Relaxed structures from a DFT study of Ru on N's site in free-standing monolayer h-BN

They can include metastable forms and reference structures, such as a clean host or a free molecule. Learned potentials proposed many of the starting structures, and made any amorphous part.

A slab (B81N80Ru, charge +2, net moment 3 μB), relaxed in r2SCAN+rVV10:
162
Lattice="22.4948 0 0 -11.2474 19.4811 0 0 0 16" pbc="T T F"
N 12.496 5.772 7.04
N 14.995 5.774 7.041
B 11.246 6.494 7.042
B 13.745 6.495 7.025
B 16.242 6.497 7.03
N -3.75 7.941 7.015
N 11.246 7.936 7.028
N 13.746 7.937 7.005
N 16.245 7.938 6.999
B -5.001 8.662 6.995
B -2.5 8.661 7.023
B 9.997 8.657 7.041
B 12.496 8.657 7.009
B 14.995 8.659 6.992
N -4.998 10.103 6.982
N -2.498 10.102 7.004
N 0.002 10.101 7.046
N 9.997 10.1 7.038
N 12.497 10.1 7.004
N 14.997 10.101 6.982
B -6.248 10.823 6.979
B -3.748 10.825 6.988
B -1.247 10.824 7.019
B 11.247 10.82 7.024
B 13.747 10.821 6.992
N -6.247 12.265 6.982
N -3.747 12.267 6.99
N -1.247 12.267 7.015
N 1.253 12.267 7.049
N 11.248 12.263 7.039
N 13.748 12.264 6.998
B -7.496 12.984 6.995
B -4.997 12.987 6.989
B -2.497 12.988 7.005
B 0.003 12.989 7.034
B 12.498 12.982 7.029
N -7.495 14.427 7.016
N -4.997 14.431 7.006
N -2.497 14.432 7.016
N 0.003 14.432 7.042
B -6.246 15.15 7.024
B -3.747 15.153 7.021
B -1.247 15.153 7.035
N -3.748 16.597 7.049
B 7.501 0.001 7.115
B 10 0.001 7.082
B 12.499 0.001 7.096
N 7.497 1.444 7.137
N 9.997 1.444 7.088
N 12.498 1.444 7.091
N 14.997 1.445 7.145
B 8.748 2.165 7.109
B 11.247 2.166 7.081
B 13.745 2.167 7.102
N 8.747 3.608 7.107
N 11.246 3.608 7.071
N 13.745 3.609 7.079
N 16.244 3.611 7.131
B 7.499 4.33 7.138
B 9.997 4.329 7.079
B 12.495 4.33 7.06
B 14.992 4.333 7.08
B 17.486 4.338 7.135
N -2.504 5.783 7.105
N 7.497 5.771 7.119
N 9.996 5.772 7.065
N 17.493 5.775 7.063
B -3.756 6.504 7.055
B -1.252 6.501 7.122
B 6.25 6.493 7.137
B 8.747 6.493 7.08
N -1.248 7.938 7.064
N 1.251 7.936 7.125
N 3.749 7.934 7.134
N 6.248 7.935 7.105
N 8.747 7.936 7.064
B 0.002 8.661 7.077
B 2.502 8.66 7.112
B 5 8.658 7.106
B 7.498 8.657 7.077
N 2.501 10.101 7.079
N 4.999 10.1 7.085
N 7.498 10.1 7.068
B 1.252 10.824 7.057
B 3.751 10.824 7.079
B 6.249 10.822 7.078
B 8.748 10.82 7.058
N 3.752 12.267 7.077
N 6.25 12.265 7.087
N 8.748 12.264 7.075
B 2.503 12.989 7.067
B 5.001 12.988 7.093
B 7.499 12.985 7.099
B 9.999 12.981 7.077
N 2.503 14.433 7.079
N 5.003 14.433 7.118
N 7.501 14.43 7.142
N 9.999 14.427 7.129
N 12.499 14.426 7.062
B -8.743 15.14 7.055
B 11.25 15.139 7.133
B 1.253 15.154 7.066
B 3.753 15.154 7.111
N -8.741 16.586 7.106
N -6.247 16.595 7.067
N -1.247 16.597 7.052
N 1.254 16.597 7.08
N 3.755 16.598 7.135
B -7.492 17.311 7.124
B -4.995 17.317 7.08
B -2.497 17.318 7.06
B 0.003 17.318 7.069
B 2.503 17.318 7.112
N -4.998 18.761 7.128
N -2.498 18.761 7.082
N 0.002 18.761 7.08
N 2.504 18.762 7.12
B 5.007 0 7.203
B 14.998 0.003 7.159
B 6.251 2.166 7.193
B 16.239 2.17 7.179
N 6.247 3.608 7.194
N 18.74 3.615 7.23
B 5.003 4.331 7.241
B 19.976 4.355 7.204
N 0.001 5.775 7.22
N 4.998 5.77 7.193
B 1.254 6.5 7.2
B 3.752 6.495 7.191
B 8.749 15.142 7.176
B 6.252 15.152 7.157
N 6.255 16.599 7.21
N 11.251 16.587 7.229
B 5.002 17.318 7.188
B 12.51 17.287 7.205
N -7.495 18.759 7.223
N 5.006 18.763 7.212
B 17.495 0.003 7.284
N 4.996 1.443 7.253
N 17.493 1.448 7.274
B 18.721 2.182 7.342
N -1.261 3.643 7.341
N 3.748 3.607 7.344
N 2.498 5.769 7.251
N 8.751 16.59 7.272
B 7.501 17.313 7.283
B 10 17.286 7.341
N -9.973 18.732 7.343
B 3.76 2.168 7.363
B 2.508 4.336 7.362
B -0.002 4.354 7.367
N 7.509 18.765 7.354
B -8.727 19.466 7.369
N 2.497 1.436 7.507
N 19.986 1.456 7.529
N 1.243 3.609 7.506
N 10.004 18.744 7.529
B 8.743 19.478 7.484
B 1.302 2.195 7.726
B 21.161 2.27 7.664
B 11.297 19.355 7.665
Ru -0.182 1.339 9.021

A slab (B81N80Ru, charge +2, net moment 1 μB), relaxed in r2SCAN+rVV10:
162
Lattice="22.4948 0 0 -11.2474 19.4811 0 0 0 16" pbc="T T F"
N 12.496 5.772 7.044
N 14.995 5.773 7.039
B 13.744 6.494 7.029
B 16.242 6.497 7.028
N -3.75 7.941 7.019
N 11.247 7.936 7.041
N 13.746 7.937 7.014
N 16.246 7.938 7.004
B -5.001 8.662 7.001
B -2.499 8.662 7.03
B 12.496 8.657 7.023
B 14.995 8.659 7.001
N -4.998 10.103 6.993
N -2.497 10.102 7.017
N 12.497 10.1 7.02
N 14.997 10.101 6.995
B -6.248 10.823 6.992
B -3.748 10.824 7.002
B -1.248 10.824 7.034
B 11.247 10.819 7.041
B 13.747 10.821 7.006
N -6.246 12.265 6.995
N -3.747 12.267 7.004
N -1.247 12.267 7.032
N 13.748 12.264 7.012
B -7.496 12.983 7.007
B -4.997 12.987 7.002
B -2.497 12.989 7.019
B 12.498 12.981 7.041
N -7.495 14.427 7.024
N -4.997 14.431 7.016
N -2.497 14.432 7.029
B -6.246 15.15 7.031
B -3.746 15.152 7.031
B -1.247 15.153 7.047
B 7.501 0.001 7.115
B 10 0.001 7.083
B 12.499 0.001 7.094
N 7.497 1.444 7.136
N 9.997 1.444 7.089
N 12.498 1.444 7.087
N 14.997 1.445 7.134
B 8.748 2.165 7.11
B 11.247 2.165 7.081
B 13.745 2.166 7.095
N 8.747 3.607 7.11
N 11.246 3.608 7.073
N 13.746 3.608 7.073
N 16.244 3.61 7.118
B 7.499 4.329 7.142
B 9.997 4.329 7.083
B 12.495 4.33 7.061
B 14.992 4.332 7.073
B 17.486 4.337 7.121
N -2.503 5.782 7.098
N 7.497 5.771 7.127
N 9.997 5.771 7.074
N 17.494 5.775 7.056
B -3.756 6.503 7.051
B -1.252 6.501 7.121
B 6.25 6.493 7.146
B 8.748 6.493 7.091
B 11.246 6.493 7.051
N -1.248 7.938 7.07
N 1.252 7.936 7.134
N 3.749 7.935 7.146
N 6.248 7.935 7.12
N 8.747 7.935 7.08
B 0.002 8.661 7.087
B 2.502 8.66 7.125
B 5 8.658 7.121
B 7.498 8.657 7.093
B 9.997 8.657 7.057
N 0.002 10.102 7.061
N 2.501 10.101 7.096
N 5 10.1 7.103
N 7.498 10.1 7.087
N 9.997 10.099 7.056
B 1.252 10.824 7.074
B 3.751 10.823 7.097
B 6.249 10.822 7.097
B 8.748 10.82 7.076
N 1.253 12.267 7.067
N 3.752 12.267 7.094
N 6.25 12.265 7.104
N 8.749 12.264 7.092
N 11.248 12.263 7.054
B 0.003 12.989 7.05
B 2.502 12.989 7.084
B 5.001 12.988 7.108
B 7.499 12.984 7.113
B 9.998 12.981 7.091
N 0.003 14.432 7.056
N 2.503 14.432 7.092
N 5.003 14.433 7.129
N 9.999 14.426 7.137
N 12.499 14.426 7.069
B -8.743 15.14 7.06
B 11.25 15.138 7.137
B 1.253 15.154 7.078
B 3.753 15.153 7.119
N -8.741 16.585 7.105
N -6.247 16.595 7.069
N -3.748 16.596 7.055
N -1.247 16.596 7.059
N 1.254 16.597 7.087
N 3.755 16.598 7.138
B -7.492 17.31 7.121
B -4.996 17.317 7.081
B -2.497 17.318 7.065
B 0.003 17.318 7.075
B 2.503 17.318 7.114
N -4.998 18.761 7.127
N -2.498 18.761 7.084
N 0.003 18.761 7.081
N 2.504 18.762 7.117
B 5.007 0 7.197
B 14.998 0.002 7.15
N 4.996 1.443 7.246
B 6.251 2.166 7.19
B 16.24 2.17 7.164
N 6.247 3.607 7.194
N 18.741 3.614 7.212
B 5.003 4.331 7.24
B 19.977 4.354 7.19
N 0.002 5.775 7.217
N 4.998 5.77 7.198
B 1.254 6.501 7.202
B 3.752 6.495 7.196
N 7.501 14.429 7.151
B 8.749 15.142 7.181
B 6.252 15.151 7.163
N 6.255 16.598 7.208
N 11.251 16.586 7.226
B 5.002 17.318 7.184
B 12.51 17.287 7.199
N -7.495 18.759 7.215
N 5.006 18.763 7.201
B 17.495 0.003 7.268
N 17.494 1.448 7.255
B 18.722 2.181 7.322
N -1.26 3.641 7.326
N 3.748 3.606 7.337
N 2.499 5.769 7.251
N 8.751 16.59 7.269
B 7.501 17.313 7.276
B 10 17.286 7.334
N -9.974 18.733 7.331
N 7.509 18.765 7.34
B 3.76 2.168 7.354
B 2.508 4.336 7.355
B -0.002 4.353 7.357
B -8.728 19.467 7.357
N 2.497 1.436 7.494
N 19.986 1.456 7.508
N 1.243 3.608 7.495
N 10.004 18.745 7.516
B 8.743 19.478 7.468
B 21.161 2.268 7.648
B 1.301 2.194 7.714
B 11.296 19.356 7.653
Ru -0.18 1.341 9.008

A slab (B81N80Ru, charge +1, net moment 2 μB), relaxed in r2SCAN+rVV10:
162
Lattice="22.4948 0 0 -11.2474 19.4811 0 0 0 16" pbc="T T F"
B 7.502 -0.001 7.029
B 9.999 0 6.986
B 12.496 0 6.985
B 14.993 -0.001 7.027
N 7.502 1.443 7.017
N 9.999 1.443 6.975
N 12.497 1.443 6.975
N 14.993 1.443 7.015
B 8.753 2.166 6.994
B 11.248 2.166 6.973
B 13.742 2.166 6.993
N 8.75 3.609 7.003
N 11.248 3.609 6.982
N 13.746 3.609 7.002
B 7.505 4.333 7.044
B 10 4.332 6.999
B 12.495 4.332 6.999
B 14.99 4.333 7.043
N 9.999 5.774 7.023
N 12.497 5.774 7.023
B 11.248 6.497 7.035
N -1.25 16.593 7.033
N 1.25 16.593 7.033
B -2.498 17.315 7.034
B 0 17.315 7.015
B 2.499 17.315 7.033
N -2.5 18.759 7.008
N 0 18.758 6.988
N 2.5 18.759 7.006
B 5.008 -0.002 7.137
B 17.487 -0.002 7.135
N 5.01 1.443 7.116
N 17.486 1.443 7.114
B 6.262 2.167 7.063
B 16.233 2.167 7.061
N 6.252 3.609 7.076
N 16.243 3.609 7.074
N 7.5 5.774 7.066
N 14.995 5.774 7.065
B 6.256 6.498 7.116
B 8.752 6.497 7.054
B 13.744 6.497 7.053
B 16.239 6.498 7.115
N 6.251 7.938 7.127
N 8.749 7.939 7.081
N 11.248 7.939 7.067
N 13.746 7.939 7.081
N 16.244 7.938 7.126
B 7.502 8.661 7.11
B 9.999 8.66 7.087
B 12.496 8.66 7.087
B 14.993 8.661 7.109
N 7.5 10.103 7.129
N 9.999 10.103 7.121
N 12.497 10.103 7.121
N 14.995 10.103 7.128
B -6.25 10.823 7.141
B 6.251 10.823 7.141
B 8.75 10.823 7.137
B 11.248 10.823 7.139
B 13.746 10.823 7.137
N -6.25 12.266 7.148
N -3.75 12.264 7.138
N -1.25 12.262 7.138
N 1.25 12.262 7.138
N 3.75 12.264 7.137
N 6.25 12.266 7.147
B -4.999 12.986 7.137
B -2.499 12.985 7.122
B 0 12.985 7.119
B 2.5 12.985 7.122
B 5 12.986 7.136
N -5 14.43 7.128
N -2.5 14.428 7.092
N 0 14.428 7.081
N 2.5 14.428 7.091
N 5 14.43 7.127
B -3.749 15.15 7.096
B -1.249 15.15 7.067
B 1.25 15.15 7.067
B 3.749 15.15 7.095
N -3.75 16.594 7.072
N 3.751 16.594 7.07
B -4.996 17.314 7.102
B 4.997 17.314 7.1
N -4.999 18.759 7.078
N 5 18.759 7.076
B 3.783 2.169 7.217
B 18.713 2.169 7.215
N 18.737 3.61 7.249
B 5.013 4.336 7.158
B 17.482 4.336 7.156
N 5.003 5.774 7.166
N 17.492 5.774 7.165
B 3.76 6.5 7.224
B 18.735 6.5 7.223
N -3.751 7.936 7.2
N 3.752 7.936 7.201
B -2.502 8.658 7.22
B 2.502 8.658 7.22
B 5.004 8.661 7.158
B 17.492 8.661 7.157
N -5 10.101 7.152
N -2.499 10.097 7.185
N 0 10.096 7.203
N 2.5 10.097 7.185
N 5 10.101 7.152
B -3.75 10.822 7.158
B -1.25 10.821 7.176
B 1.25 10.821 7.176
B 3.751 10.822 7.158
N 8.75 12.268 7.167
N 11.248 12.268 7.18
N 13.746 12.268 7.168
B -7.499 12.986 7.167
B 7.5 12.986 7.166
B 9.998 12.985 7.197
B 12.497 12.985 7.197
N -7.5 14.432 7.188
N 7.501 14.432 7.187
N 9.999 14.433 7.248
N 12.496 14.433 7.249
B -8.748 15.148 7.241
B -6.248 15.148 7.158
B 6.248 15.148 7.157
B 8.748 15.148 7.24
N -6.25 16.595 7.16
N 6.25 16.595 7.158
B -7.493 17.309 7.232
B 7.494 17.309 7.231
N -7.496 18.758 7.241
N 7.497 18.758 7.239
N 2.535 1.436 7.35
N 19.961 1.436 7.348
N 3.758 3.61 7.25
N -2.505 5.773 7.315
N 2.506 5.773 7.316
B -1.254 6.496 7.333
B 1.255 6.496 7.333
N -1.25 7.93 7.272
N 1.25 7.93 7.272
B 0 8.658 7.252
B 11.248 15.146 7.291
N -8.749 16.598 7.291
N 8.75 16.598 7.289
B 2.529 4.344 7.369
B 19.967 4.344 7.369
N 0 5.761 7.397
N 11.248 16.598 7.383
B 9.995 17.305 7.395
B 12.5 17.305 7.395
B -8.724 19.471 7.383
B 8.725 19.471 7.382
N -1.266 3.61 7.548
N 1.266 3.61 7.549
B 0 4.337 7.511
N -9.993 18.766 7.528
N 9.993 18.766 7.527
B 1.384 2.185 7.674
B 21.111 2.185 7.673
B 11.247 19.422 7.744
Ru 0 1.656 9.027

A slab (B81N80Ru, net moment 1 μB), relaxed in r2SCAN+rVV10:
162
Lattice="22.4948 0 0 -11.2474 19.4811 0 0 0 16" pbc="T T F"
B 9.998 -0.001 6.929
B 12.497 -0.001 6.942
N 9.998 1.443 6.932
N 12.496 1.442 6.932
B 11.248 2.165 6.93
B 13.745 2.164 6.946
N 11.247 3.608 6.935
N 13.746 3.608 6.937
B 12.497 4.33 6.934
N 12.497 5.773 6.94
N 14.996 5.773 6.944
B 13.747 6.495 6.939
N 13.747 7.938 6.942
N 16.247 7.937 6.942
B 14.997 8.659 6.939
N -4.998 10.101 6.94
N 14.996 10.103 6.941
B -6.248 10.824 6.938
N -6.249 12.267 6.94
N -3.749 12.264 6.94
B -4.999 12.987 6.937
B -2.499 12.985 6.948
N -5 14.431 6.939
N -2.499 14.429 6.938
B -3.749 15.151 6.936
B -1.25 15.15 6.946
N -3.75 16.595 6.938
N -1.25 16.594 6.935
B -2.499 17.316 6.933
B 0 17.315 6.943
N -2.499 18.759 6.933
N 0 18.758 6.932
B 7.499 0 6.963
B 14.997 -0.001 7.001
N 7.501 1.443 6.978
N 14.993 1.442 6.98
B 6.254 2.166 7.045
B 8.75 2.165 6.958
B 16.241 2.164 7.024
N 8.749 3.608 6.975
N 16.244 3.607 7.001
B 7.5 4.33 7.025
B 9.998 4.33 6.959
B 14.996 4.329 6.956
N 7.5 5.773 7.04
N 9.998 5.773 6.974
N 17.495 5.772 7.003
B -3.749 6.492 7.027
B 8.749 6.495 7.011
B 11.248 6.495 6.961
B 16.247 6.493 6.959
N -3.748 7.935 6.985
N 8.749 7.938 7.025
N 11.248 7.939 6.975
B -4.998 8.657 6.953
B -2.497 8.653 7.006
B 9.998 8.66 7.006
B 12.497 8.66 6.962
N -2.498 10.097 6.977
N 0.001 10.097 7.033
N 9.998 10.104 7.023
N 12.497 10.104 6.976
B -3.748 10.821 6.95
B -1.249 10.819 6.993
B 1.25 10.819 7.042
B 11.248 10.826 7.01
B 13.747 10.826 6.963
N -1.249 12.263 6.972
N 1.25 12.263 7.019
N 11.247 12.269 7.035
N 13.746 12.269 6.978
B -7.499 12.99 6.964
B 0 12.985 6.986
B 2.499 12.985 7.031
B 12.497 12.992 7.022
N -7.5 14.434 6.983
N 0 14.428 6.969
N 2.499 14.429 7.017
B -8.749 15.157 7.042
B -6.25 15.154 6.967
B 1.25 15.15 6.984
B 3.749 15.151 7.038
N -6.25 16.597 6.991
N 1.25 16.593 6.968
N 3.749 16.594 7.029
B -4.999 17.317 6.97
B 2.5 17.315 6.988
N -4.999 18.76 6.99
N 2.5 18.758 6.97
B 5.001 0.001 7.076
B 17.494 0 7.138
N 5.009 1.443 7.103
N 17.485 1.442 7.111
N 6.251 3.609 7.07
B 17.494 4.329 7.052
N -2.501 5.771 7.11
N 5.001 5.772 7.134
B -1.248 6.485 7.136
B 6.25 6.494 7.081
N -1.248 7.929 7.064
N 1.249 7.93 7.122
N 3.75 7.935 7.116
N 6.25 7.937 7.077
B 0.001 8.653 7.073
B 2.499 8.654 7.103
B 4.999 8.657 7.091
B 7.499 8.659 7.054
N 2.499 10.098 7.071
N 4.999 10.101 7.08
N 7.499 10.103 7.061
B 3.749 10.821 7.07
B 6.249 10.823 7.073
B 8.749 10.825 7.052
N 3.749 12.264 7.057
N 6.249 12.267 7.077
N 8.749 12.268 7.072
B 4.999 12.987 7.068
B 7.499 12.989 7.085
B 9.998 12.991 7.073
N 4.999 14.431 7.067
N 7.499 14.433 7.109
N 9.998 14.434 7.118
N 12.496 14.435 7.061
B 6.249 15.153 7.098
B 8.748 15.156 7.143
B 11.247 15.157 7.132
N -8.749 16.6 7.098
N 6.249 16.596 7.117
B -7.498 17.319 7.073
B 4.999 17.316 7.07
N -7.496 18.761 7.143
N 4.999 18.759 7.062
B 18.725 2.165 7.234
N 18.737 3.609 7.174
B 5.002 4.329 7.153
B 19.989 4.332 7.23
N 0.001 5.76 7.239
N 2.502 5.77 7.227
B 1.249 6.487 7.198
B 3.75 6.492 7.156
N 8.748 16.598 7.211
N 11.247 16.599 7.231
B -9.996 17.321 7.228
B 7.497 17.319 7.193
N 7.498 18.761 7.243
B 3.77 2.164 7.256
N 3.758 3.609 7.268
B 2.506 4.33 7.341
B 9.997 17.318 7.307
B -8.735 19.478 7.343
B 19.985 0.003 7.426
N 2.541 1.437 7.438
B -0.004 4.322 7.426
N -9.99 18.756 7.405
N 19.951 1.446 7.463
N -1.27 3.621 7.452
N 1.262 3.613 7.541
N 9.996 18.755 7.506
B 1.374 2.184 7.841
B 21.124 2.213 7.827
B 11.265 19.425 7.77
Ru -0.024 1.508 9.071

A slab (B81N80Ru, net moment 1 μB), relaxed in HSE06:
162
Lattice="22.4557 0 0 -11.2278 19.4472 0 0 0 16" pbc="T T F"
B 9.98 -0.001 6.91
B 12.476 -0.001 6.919
N 9.981 1.44 6.911
N 12.475 1.44 6.912
B 8.734 2.161 6.938
B 11.228 2.161 6.907
B 13.722 2.161 6.932
N 8.733 3.602 6.944
N 11.228 3.602 6.907
N 13.722 3.601 6.924
B 9.98 4.322 6.923
B 12.475 4.322 6.91
N 9.98 5.763 6.927
N 12.475 5.763 6.909
N 14.97 5.763 6.936
B 11.228 6.484 6.917
B 13.723 6.483 6.917
N 11.228 7.925 6.924
N 13.723 7.924 6.915
N 16.218 7.923 6.935
B -4.989 8.642 6.947
B 9.98 8.645 6.944
B 12.475 8.645 6.921
B 14.971 8.644 6.92
N -4.99 10.083 6.929
N 12.475 10.087 6.934
N 14.97 10.085 6.92
B -6.237 10.805 6.923
B -3.741 10.802 6.935
B 13.723 10.807 6.933
N -6.239 12.246 6.927
N -3.743 12.243 6.922
N -1.247 12.241 6.937
B -4.99 12.965 6.925
B -2.495 12.963 6.923
B 0 12.962 6.94
N -4.991 14.406 6.932
N -2.495 14.404 6.915
N 0 14.403 6.926
B -3.743 15.125 6.925
B -1.247 15.124 6.915
B 1.248 15.124 6.936
N -3.744 16.566 6.933
N -1.248 16.565 6.91
N 1.248 16.565 6.928
B -2.495 17.286 6.919
B 0 17.285 6.913
N -2.495 18.726 6.922
N 0 18.726 6.907
N 2.496 18.726 6.945
B 7.485 0 6.96
B 14.971 -0.001 6.985
N 7.488 1.441 6.969
N 14.968 1.44 6.972
B 6.243 2.161 7.038
B 16.213 2.161 7.027
N 6.24 3.602 7.047
N 16.216 3.601 7.007
B 7.486 4.322 6.99
B 14.97 4.322 6.951
N 7.486 5.763 6.988
N 17.465 5.762 7.012
B -3.742 6.48 7.035
B 6.238 6.482 7.025
B 8.733 6.484 6.955
B 16.219 6.482 6.957
N -3.742 7.921 6.985
N 6.238 7.923 7.006
N 8.733 7.924 6.957
B -2.493 8.638 6.997
B 0 8.637 7.046
B 4.989 8.642 7.02
B 7.485 8.644 6.979
N -2.494 10.079 6.959
N 0 10.078 6.994
N 2.495 10.079 7.008
N 4.99 10.083 7
N 7.485 10.085 6.981
N 9.98 10.086 6.957
B -1.247 10.8 6.963
B 1.247 10.8 6.987
B 3.742 10.802 6.996
B 6.237 10.805 6.991
B 8.733 10.807 6.978
B 11.228 10.807 6.957
N 1.248 12.241 6.961
N 3.743 12.243 6.982
N 6.238 12.246 6.997
N 8.733 12.248 7.003
N 11.228 12.249 6.988
N 13.722 12.248 6.954
B -7.486 12.968 6.95
B 2.495 12.963 6.966
B 4.99 12.965 6.993
B 7.486 12.968 7.015
B 9.98 12.969 7.02
B 12.475 12.97 6.992
N -7.487 14.409 6.979
N 2.496 14.404 6.957
N 4.991 14.406 7.003
N 12.474 14.411 7.043
B -8.734 15.131 7.039
B -6.239 15.128 6.968
B 3.743 15.125 6.981
B 6.238 15.128 7.043
N -6.239 16.569 7.001
N 3.744 16.566 6.985
B -4.991 17.287 6.976
B 2.496 17.285 6.951
B 4.991 17.287 7.037
N -4.991 18.727 6.998
N 4.991 18.727 7.045
B 4.992 0 7.091
B 17.465 0 7.135
N 4.999 1.441 7.111
N 17.455 1.44 7.12
B 4.993 4.322 7.127
B 17.464 4.321 7.064
N -2.497 5.761 7.124
N 4.992 5.762 7.09
B -1.246 6.474 7.138
B 3.743 6.48 7.114
N -1.246 7.915 7.054
N 1.247 7.915 7.088
N 3.742 7.92 7.058
B 2.494 8.638 7.051
N 7.486 14.408 7.051
N 9.981 14.41 7.078
B 8.733 15.13 7.101
B 11.228 15.132 7.11
N -8.734 16.571 7.107
N 6.239 16.568 7.08
B -7.486 17.289 7.089
B 18.693 2.162 7.25
N 18.704 3.603 7.193
B 19.954 4.324 7.249
N 0.001 5.75 7.239
N 2.497 5.759 7.201
B 1.246 6.475 7.178
N 8.733 16.569 7.185
N 11.228 16.57 7.222
B -9.979 17.291 7.237
B 7.485 17.289 7.17
N -7.484 18.728 7.167
N 7.486 18.729 7.238
B 3.762 2.16 7.263
N 3.751 3.603 7.257
B 2.501 4.323 7.328
B 9.979 17.289 7.295
B 19.951 0.002 7.431
B -0.003 4.314 7.435
N -9.974 18.722 7.427
B -8.721 19.444 7.368
N 2.536 1.437 7.461
N 19.917 1.444 7.481
N -1.268 3.614 7.473
N 1.262 3.608 7.544
N 9.979 18.72 7.508
B 21.091 2.207 7.843
B 11.241 19.391 7.782
B 1.367 2.185 7.853
Ru -0.022 1.501 9.093

A slab (B81N80Ru, charge +2, net moment 1 μB), relaxed in HSE06:
162
Lattice="22.4557 0 0 -11.2278 19.4472 0 0 0 16" pbc="T T F"
N 9.981 1.44 6.944
N 12.475 1.44 6.944
B 11.228 2.163 6.939
N 11.228 3.602 6.942
B 7.487 0 7.007
B 12.474 -0.002 6.957
B 14.97 0.001 7.007
N 7.488 1.44 6.994
N 14.968 1.44 6.994
B 6.249 2.162 7.044
B 8.735 2.161 6.963
B 13.721 2.161 6.964
B 16.207 2.162 7.044
N 6.241 3.603 7.05
N 8.734 3.602 6.967
N 13.722 3.602 6.967
N 16.215 3.603 7.05
B 7.489 4.325 7.007
B 9.983 4.322 6.957
B 12.473 4.323 6.957
B 14.967 4.326 7.008
N 7.487 5.764 7.021
N 9.981 5.764 6.974
N 12.475 5.764 6.974
N 14.969 5.764 7.021
B 8.733 6.485 7.003
B 11.228 6.487 6.983
B 13.723 6.484 7.003
N 8.734 7.925 7.026
N 11.228 7.925 7.01
N 13.722 7.925 7.026
B 9.982 8.644 7.03
B 12.473 8.645 7.03
N -2.495 14.403 7.049
N 0 14.403 7.037
N 2.496 14.403 7.049
B -1.246 15.122 7.027
B 1.246 15.123 7.027
N -3.744 16.565 7.041
N -1.248 16.564 6.999
N 1.248 16.564 6.999
N 3.745 16.566 7.041
B -2.497 17.285 7.004
B 0.001 17.286 6.982
B 2.497 17.284 7.004
N -2.495 18.726 6.981
N 0 18.725 6.957
N 2.496 18.726 6.981
B -1.246 19.445 6.957
B 4.996 -0.001 7.13
B 17.46 -0.001 7.129
N 5 1.44 7.11
N 17.456 1.44 7.109
B 5.001 4.327 7.13
B 17.455 4.326 7.131
N 4.994 5.763 7.127
N 17.462 5.764 7.127
B 6.243 6.484 7.07
B 16.213 6.485 7.07
N 6.239 7.925 7.074
N 16.217 7.925 7.074
B -4.991 8.643 7.105
B 4.992 8.644 7.105
B 7.487 8.647 7.054
B 14.97 8.647 7.055
N -4.991 10.084 7.097
N -2.495 10.08 7.131
N 0 10.078 7.149
N 2.495 10.08 7.131
N 4.991 10.083 7.097
N 7.486 10.086 7.073
N 9.981 10.086 7.064
N 12.475 10.086 7.063
N 14.97 10.085 7.072
B -6.24 10.804 7.087
B -3.742 10.804 7.104
B -1.246 10.8 7.123
B 1.247 10.8 7.123
B 3.743 10.804 7.104
B 6.24 10.804 7.087
B 8.732 10.806 7.082
B 11.229 10.807 7.083
B 13.724 10.805 7.082
N -6.239 12.246 7.097
N -3.742 12.243 7.087
N -1.247 12.241 7.087
N 1.248 12.241 7.087
N 3.743 12.243 7.087
N 6.239 12.246 7.097
N 8.734 12.247 7.117
N 11.228 12.247 7.129
N 13.722 12.246 7.117
B -7.486 12.967 7.119
B -4.989 12.963 7.089
B -2.496 12.962 7.073
B 0.001 12.964 7.07
B 2.496 12.961 7.074
B 4.989 12.963 7.089
B 7.487 12.967 7.119
B 9.982 12.965 7.149
B 12.474 12.965 7.149
N -7.487 14.408 7.149
N -4.991 14.405 7.087
N 4.991 14.405 7.087
N 7.488 14.408 7.149
B -6.239 15.124 7.123
B -3.742 15.125 7.058
B 3.744 15.125 7.058
B 6.239 15.124 7.123
N -6.239 16.566 7.135
N 6.24 16.566 7.135
B -4.988 17.284 7.077
B 4.989 17.284 7.077
N -4.991 18.727 7.062
N 4.991 18.727 7.061
B 3.773 2.166 7.217
B 18.683 2.166 7.216
N 3.751 3.603 7.235
N 18.705 3.603 7.235
B 3.75 6.487 7.182
B 18.706 6.487 7.182
N -3.744 7.922 7.151
N -1.247 7.916 7.225
N 1.248 7.915 7.224
N 3.744 7.922 7.151
B -2.497 8.64 7.169
B 0 8.641 7.202
B 2.497 8.64 7.169
N 9.982 14.408 7.208
N 12.474 14.408 7.208
B -8.732 15.124 7.206
B 8.733 15.124 7.206
B -7.482 17.281 7.214
B 7.483 17.281 7.214
N -7.484 18.726 7.237
N 7.485 18.726 7.235
B 2.521 4.333 7.35
N -2.5 5.762 7.281
N 2.501 5.762 7.281
B -1.251 6.481 7.296
B 1.251 6.481 7.296
B 11.228 15.123 7.256
N -8.735 16.57 7.266
N 8.735 16.57 7.267
N 2.53 1.435 7.371
N 19.927 1.435 7.368
B 19.935 4.334 7.35
N 0 5.749 7.37
N 11.228 16.57 7.357
B 9.979 17.278 7.376
B 12.477 17.278 7.376
B -8.711 19.438 7.389
B 8.711 19.438 7.387
N -1.265 3.602 7.548
N 1.265 3.602 7.547
B 0 4.326 7.501
N -9.977 18.734 7.525
N 9.978 18.734 7.524
B 1.376 2.182 7.685
B 21.08 2.181 7.686
B 11.228 19.392 7.737
Ru 0.002 1.647 9.061
